DFT results

Within r2SCAN meta-GGA, PrMn2(AsO4)3 (C2/c) is found to have a formation energy of -1.87 eV/atom.